First-principles data

clean (-111) face of HfO₂ in the monoclinic phase, surface O atom (bonded to 2 Hf, and to C of the adsorbate; level with the adsorbate-free surface's top heavy atom) beside intact adsorbed dicobalt hexacarbonyl tert-butylacetylene, at a coverage of 0.76/nm² by r2SCAN ΔSCF on r2SCAN+rVV10 geometries (remark: its lab check passed, but had no case like this; at best metastable, as a reacted form is lower) → core-level O 1s binding energy (from the vacuum level of the adsorbate-free surface, calibrated to one measured line) 536.69 eV, core-level O 1s binding-energy shift (relative to the substrate's own line) 1.21 eV, initial-state part of the O 1s shift (relative to the substrate's own line) 0.75 eV, final-state (screening) part of the O 1s shift (relative to the substrate's own line) 0.46 eV